Relaxed structures from a DFT study of Al on C's site next to O on C's site in C (Fd-3m)

They can include metastable forms, forms that only their symmetry keeps from distorting, and reference structures, such as a clean host or a free molecule. Many lattices were held, and may come from another functional. Learned potentials proposed many of the starting structures, and made any amorphous part.

A supercell with the defect (1 Al, 94 C and 1 O atoms, charge -1), relaxed in r2SCAN:
96
Lattice="-7.1196 3.5598 3.5598 -7.1196 -5.3397 1.7799 0 1.7799 8.8994" pbc="T T T"
C -4.002 -2.218 1.341
C -2.207 -0.462 1.307
C -6.673 -4.888 2.232
C -4.898 -3.099 2.249
C -3.122 -1.327 2.218
C -1.344 0.444 2.22
C -5.033 0.33 2.325
C -7.569 -4.011 3.123
C -5.789 -2.235 3.132
C -4.027 -0.452 3.117
C -7.558 -0.441 3.121
C -5.805 1.321 3.136
C -2.223 1.358 3.111
C -6.675 -3.129 4.023
C -8.442 -1.317 4.007
C -4.896 -1.342 4.01
C -6.693 0.453 4.023
C -3.123 0.457 3.99
C -8.429 2.211 4.001
C -4.896 2.23 4.004
C -10.193 -3.034 4.05
C -11.111 -2.192 4.914
C -7.559 -2.226 4.9
C -4.004 -2.205 4.88
C -9.342 -0.437 4.902
C -5.784 -0.448 4.884
C -2.221 -0.434 4.878
C -7.566 1.327 4.901
C -4.005 1.337 4.886
C -5.785 3.113 4.898
C -8.439 -3.124 5.797
C -10.241 -1.316 5.807
C -6.682 -1.325 5.782
C -3.107 -1.325 5.767
C -4.899 0.428 5.761
C -1.322 0.445 5.776
C -8.466 0.452 5.791
C -6.678 2.217 5.784
C -3.118 2.222 5.787
C -3.994 -0.454 6.647
C -5.782 1.297 6.641
C -7.534 -4.012 6.688
C -9.345 -2.225 6.682
C -5.784 -2.192 6.667
C -11.125 -0.437 6.692
C -7.578 -0.443 6.675
C -9.353 1.341 6.672
C -2.214 1.328 6.659
C -7.561 3.115 6.678
C -3.107 0.407 7.528
C -4.917 2.15 7.539
C -6.696 -3.054 7.566
C -12.017 -1.341 7.577
C -8.478 -1.326 7.572
C -4.892 -1.315 7.561
C -6.689 0.432 7.557
C -10.248 0.453 7.569
C -8.464 2.221 7.561
C -6.637 3.957 7.605
C -7.574 -2.198 8.445
C -3.976 1.268 8.399
C -5.816 2.918 8.422
C -11.145 -2.244 8.467
C -12.89 -0.462 8.48
C -9.376 -0.445 8.466
C -5.789 -0.443 8.454
C -7.599 1.298 8.454
C -3.017 2.097 9.209
C -8.438 -3.105 9.316
C -8.478 0.43 9.345
C -4.899 0.428 9.346
C -12.008 0.497 9.319
C -6.703 2.156 9.325
C -10.27 -1.344 9.368
C -6.686 -1.323 9.352
Al -4.241 3.13 9.994
C -9.329 -2.253 10.211
C -7.591 -0.464 10.243
C -11.077 -0.259 10.214
C -9.31 1.374 10.228
C -7.538 3.114 10.213
C -5.785 -2.183 10.27
C -5.838 1.271 10.262
C -8.469 -1.348 11.128
C -6.709 0.403 11.132
C -10.178 0.532 11.125
C -8.426 2.242 11.119
C -6.643 4.013 11.097
O -11.94 -0.752 11.202
C -9.329 -0.417 12.028
C -11.106 1.387 12.028
C -9.322 3.115 12.004
C -7.545 4.905 11.999
C -12.919 -0.249 12.061
C -10.222 2.247 12.912
C -12.014 0.534 12.963

A supercell with the defect (1 Al, 94 C and 1 O atoms, charge -1), relaxed in HSE06:
96
Lattice="-7.1196 3.5598 3.5598 -7.1196 -5.3397 1.7799 0 1.7799 8.8994" pbc="T T T"
C -4.003 -2.218 1.341
C -2.206 -0.463 1.308
C -6.673 -4.888 2.231
C -4.898 -3.099 2.248
C -3.122 -1.327 2.218
C -1.344 0.444 2.22
C -5.036 0.327 2.327
C -7.569 -4.01 3.122
C -5.79 -2.234 3.132
C -4.027 -0.454 3.119
C -7.558 -0.44 3.12
C -5.806 1.322 3.137
C -2.222 1.358 3.112
C -6.675 -3.129 4.023
C -8.442 -1.317 4.007
C -4.895 -1.343 4.01
C -6.693 0.453 4.023
C -3.122 0.456 3.99
C -8.428 2.211 4
C -4.896 2.23 4.004
C -10.19 -3.03 4.053
C -11.112 -2.19 4.916
C -7.56 -2.226 4.9
C -4.004 -2.206 4.88
C -9.342 -0.436 4.902
C -5.784 -0.448 4.884
C -2.221 -0.434 4.879
C -7.566 1.327 4.901
C -4.005 1.337 4.886
C -5.785 3.114 4.898
C -8.439 -3.124 5.797
C -10.24 -1.315 5.807
C -6.683 -1.325 5.782
C -3.107 -1.325 5.767
C -4.899 0.428 5.76
C -1.322 0.445 5.776
C -8.466 0.452 5.792
C -6.678 2.217 5.784
C -3.118 2.222 5.787
C -3.995 -0.455 6.647
C -5.783 1.296 6.641
C -7.534 -4.011 6.687
C -9.345 -2.225 6.682
C -5.784 -2.191 6.667
C -11.126 -0.437 6.692
C -7.578 -0.443 6.675
C -9.354 1.34 6.673
C -2.214 1.328 6.66
C -7.562 3.115 6.677
C -3.107 0.406 7.528
C -4.916 2.149 7.537
C -6.695 -3.053 7.565
C -12.017 -1.341 7.577
C -8.478 -1.325 7.572
C -4.892 -1.315 7.561
C -6.689 0.432 7.557
C -10.248 0.453 7.569
C -8.463 2.221 7.561
C -6.638 3.957 7.603
C -7.574 -2.197 8.445
C -3.978 1.267 8.397
C -5.817 2.917 8.42
C -11.145 -2.244 8.467
C -12.891 -0.461 8.479
C -9.377 -0.445 8.466
C -5.789 -0.443 8.454
C -7.6 1.297 8.454
C -3.014 2.095 9.206
C -8.437 -3.106 9.315
C -8.479 0.429 9.345
C -4.899 0.429 9.345
C -12.009 0.497 9.32
C -6.704 2.154 9.326
C -10.271 -1.344 9.369
C -6.686 -1.323 9.351
Al -4.239 3.128 9.996
C -9.327 -2.253 10.209
C -7.592 -0.464 10.242
C -11.081 -0.261 10.218
C -9.31 1.374 10.227
C -7.538 3.114 10.212
C -5.786 -2.183 10.27
C -5.84 1.27 10.261
C -8.469 -1.348 11.128
C -6.709 0.403 11.133
C -10.178 0.532 11.126
C -8.425 2.242 11.119
C -6.642 4.013 11.096
O -11.939 -0.748 11.203
C -9.327 -0.415 12.028
C -11.106 1.387 12.028
C -9.322 3.115 12.004
C -7.544 4.904 11.998
C -12.916 -0.251 12.058
C -10.222 2.247 12.912
C -12.013 0.535 12.963

A supercell with the defect (1 Al, 94 C and 1 O atoms, charge -1), relaxed in PBEsol:
96
Lattice="-7.1196 3.5598 3.5598 -7.1196 -5.3397 1.7799 0 1.7799 8.8994" pbc="T T T"
C -4.002 -2.217 1.341
C -2.205 -0.464 1.309
C -6.673 -4.888 2.232
C -4.898 -3.098 2.249
C -3.121 -1.327 2.218
C -1.344 0.444 2.221
C -5.037 0.325 2.331
C -7.569 -4.01 3.123
C -5.789 -2.234 3.132
C -4.025 -0.453 3.119
C -7.557 -0.44 3.121
C -5.806 1.323 3.137
C -2.223 1.357 3.111
C -6.676 -3.129 4.023
C -8.442 -1.316 4.007
C -4.895 -1.343 4.01
C -6.693 0.453 4.024
C -3.122 0.456 3.99
C -8.427 2.21 4
C -4.896 2.231 4.004
C -10.19 -3.029 4.054
C -11.111 -2.191 4.915
C -7.56 -2.226 4.9
C -4.003 -2.205 4.879
C -9.342 -0.436 4.902
C -5.784 -0.448 4.884
C -2.221 -0.434 4.879
C -7.566 1.327 4.902
C -4.005 1.337 4.886
C -5.784 3.114 4.898
C -8.439 -3.124 5.797
C -10.24 -1.315 5.808
C -6.683 -1.324 5.782
C -3.107 -1.325 5.766
C -4.898 0.428 5.76
C -1.321 0.445 5.776
C -8.466 0.453 5.792
C -6.677 2.217 5.784
C -3.118 2.222 5.787
C -3.994 -0.455 6.647
C -5.783 1.296 6.641
C -7.533 -4.011 6.688
C -9.346 -2.225 6.682
C -5.784 -2.191 6.666
C -11.125 -0.437 6.692
C -7.579 -0.443 6.675
C -9.353 1.34 6.673
C -2.214 1.328 6.659
C -7.562 3.115 6.678
C -3.106 0.406 7.527
C -4.915 2.151 7.538
C -6.697 -3.052 7.564
C -12.017 -1.341 7.577
C -8.479 -1.325 7.572
C -4.891 -1.315 7.561
C -6.689 0.432 7.558
C -10.248 0.454 7.569
C -8.463 2.221 7.562
C -6.637 3.957 7.604
C -7.575 -2.196 8.445
C -3.977 1.268 8.399
C -5.823 2.916 8.414
C -11.144 -2.244 8.468
C -12.891 -0.461 8.48
C -9.378 -0.445 8.466
C -5.789 -0.442 8.454
C -7.6 1.297 8.454
C -3.011 2.091 9.205
C -8.437 -3.105 9.315
C -8.48 0.429 9.345
C -4.899 0.43 9.345
C -12.009 0.498 9.318
C -6.703 2.156 9.327
C -10.272 -1.345 9.37
C -6.686 -1.323 9.352
Al -4.237 3.126 9.999
C -9.328 -2.252 10.21
C -7.592 -0.464 10.242
C -11.078 -0.26 10.215
C -9.31 1.375 10.227
C -7.537 3.115 10.213
C -5.786 -2.183 10.27
C -5.838 1.271 10.262
C -8.47 -1.348 11.128
C -6.71 0.402 11.133
C -10.179 0.531 11.127
C -8.425 2.242 11.119
C -6.641 4.013 11.095
O -11.954 -0.757 11.189
C -9.328 -0.416 12.028
C -11.106 1.386 12.028
C -9.321 3.115 12.004
C -7.544 4.905 11.998
C -12.919 -0.249 12.061
C -10.222 2.247 12.913
C -12.011 0.534 12.963

A supercell with the defect (1 Al, 94 C and 1 O atoms, charge -1), relaxed in RPBE:
96
Lattice="-7.1196 3.5598 3.5598 -7.1196 -5.3397 1.7799 0 1.7799 8.8994" pbc="T T T"
C -4.002 -2.217 1.341
C -2.206 -0.463 1.309
C -6.673 -4.888 2.232
C -4.898 -3.098 2.249
C -3.121 -1.326 2.218
C -1.344 0.444 2.221
C -5.035 0.327 2.329
C -7.57 -4.01 3.123
C -5.79 -2.234 3.132
C -4.025 -0.453 3.118
C -7.558 -0.44 3.121
C -5.805 1.323 3.137
C -2.224 1.357 3.11
C -6.676 -3.129 4.023
C -8.442 -1.317 4.007
C -4.895 -1.342 4.01
C -6.693 0.453 4.024
C -3.122 0.457 3.99
C -8.427 2.21 4.001
C -4.896 2.23 4.004
C -10.193 -3.033 4.051
C -11.112 -2.192 4.914
C -7.56 -2.226 4.9
C -4.003 -2.205 4.879
C -9.342 -0.437 4.902
C -5.784 -0.448 4.884
C -2.221 -0.434 4.879
C -7.566 1.327 4.902
C -4.005 1.337 4.886
C -5.784 3.114 4.898
C -8.44 -3.124 5.797
C -10.24 -1.316 5.807
C -6.683 -1.324 5.782
C -3.107 -1.325 5.766
C -4.899 0.428 5.76
C -1.321 0.445 5.776
C -8.466 0.453 5.792
C -6.677 2.218 5.784
C -3.118 2.222 5.787
C -3.994 -0.455 6.647
C -5.782 1.296 6.641
C -7.533 -4.011 6.687
C -9.346 -2.225 6.682
C -5.784 -2.191 6.667
C -11.125 -0.437 6.692
C -7.578 -0.443 6.675
C -9.353 1.341 6.673
C -2.214 1.328 6.66
C -7.561 3.115 6.678
C -3.106 0.406 7.528
C -4.915 2.151 7.538
C -6.698 -3.052 7.565
C -12.017 -1.341 7.577
C -8.479 -1.324 7.572
C -4.892 -1.315 7.561
C -6.689 0.432 7.558
C -10.248 0.454 7.569
C -8.463 2.221 7.562
C -6.637 3.957 7.605
C -7.575 -2.196 8.445
C -3.977 1.268 8.399
C -5.82 2.917 8.417
C -11.144 -2.244 8.468
C -12.891 -0.461 8.48
C -9.377 -0.445 8.466
C -5.789 -0.442 8.454
C -7.599 1.298 8.454
C -3.012 2.093 9.208
C -8.437 -3.105 9.315
C -8.479 0.429 9.345
C -4.899 0.43 9.346
C -12.008 0.498 9.317
C -6.703 2.156 9.327
C -10.271 -1.344 9.369
C -6.686 -1.322 9.352
Al -4.239 3.125 9.996
C -9.328 -2.252 10.211
C -7.592 -0.464 10.243
C -11.075 -0.259 10.211
C -9.309 1.375 10.227
C -7.537 3.115 10.213
C -5.786 -2.183 10.27
C -5.838 1.271 10.262
C -8.47 -1.348 11.129
C -6.71 0.403 11.133
C -10.178 0.531 11.127
C -8.425 2.242 11.119
C -6.642 4.014 11.096
O -11.954 -0.759 11.189
C -9.329 -0.417 12.028
C -11.106 1.386 12.028
C -9.321 3.115 12.004
C -7.545 4.905 11.999
C -12.923 -0.248 12.063
C -10.222 2.247 12.913
C -12.012 0.533 12.963
